Calculated properties

Crystal & Symmetry & System & Method & Remark & Result \\
\hline
Au2CuIn4 & R-3m, no. 166 & - & r²SCAN+rVV10 & - & density of states within about 0.2 eV of the Fermi level 0.364 states/eV per atom \\
Hf2PdS6 & P-1, no. 2 & - & MS-B86bl & doubtful & electron effective mass 0.66 m_e \\
Cr2TiV5 & I4/mmm, no. 139 & - & RPA@r²SCAN & - & formation energy 0.05 eV/atom \\
AsSe2 & C2/m, no. 12 & - & GW (G0W0 from HSE06) & - & computed smallest direct gap 1.690 eV \\
HfP2Sb2Zr3 & P3m1, no. 156 & -1% biaxial strain in the (10-10) plane & r2SCAN meta-GGA & - & lattice constant c 13.12 Å; density 7.530 g/cm³; mean distance to the nearest neighbour 2.671 Å; shortest distance from P to its first shell of neighbours 2.569 Å; longest distance from P to its first shell of neighbours 2.615 Å; strain normal to the (10-10) plane 0.911 % \\
HfMgO7Si2 & C2, no. 5 & - & SevenNet-0 (machine-learned potential) & - & lowest optical phonon at the zone centre (negative if imaginary) 78.64 cm⁻¹ \\
CdCl6Si & R-3, no. 148 & - & DD-r²SCANH & - & computed band gap 4.69 eV \\
Sc4IrAu2Zn & R-3m & - & HSE06 hybrid DFT & - & computed band gap 0.00 eV \\
In3Ga2P4As & I-4m2 & at 1.5 GPa & r2SCAN meta-GGA & - & electron effective mass 0.09 m_e \\
Ru2WZn & Fm-3m, no. 225 & - & MACE-MPA-0 (machine-learned potential) & - & formation energy -0.09 eV/atom \\
AlMo6Nb & P4/mmm, no. 123 & - & DFT (PBEsol) & - & computed band gap 0.00 eV \\
RuRh8 & I4/mmm & - & GFN1-xTB (tight binding) & - & volume 14.2 Å³/atom \\